DFT results

Crystal	Case	Functional	Result
transition state in the aqueous cleavage of Zr-O in the Zr(OH)₃-OZr(OH)₃ model cluster of ZrO₂ by the OH⁻ ion	6 further explicit waters, etchant at 1 mol/L, hydrolysis; at this point: Zr-O breaks	ωB97M-V/SMD//B3LYP-D4	Zr-O Wiberg bond order (bond to the leaving group) 0.06; intrinsic atomic orbital (IAO) charge on the Zr center 1.75 e; IAO charge on the leaving O -0.86 e
the second transition state in the aqueous cleavage of the Zr-O bond of Zr(OH)3-OZr(OH)3 (a cluster model of ZrO2) by HF2⁻	2 further explicit waters, etchant at 1 mol/L, a path on which the metal first binds the new group; at this point: Zr-F forms	ωB97M-V/SMD//B3LYP-D4	Zr-O Wiberg bond order (bond to the leaving group) 1.04; intrinsic atomic orbital (IAO) charge on the Zr center 1.77 e; IAO charge on the leaving O -0.84 e; Wiberg bond order (WBO) of the forming zirconium–fluorine bond 0.06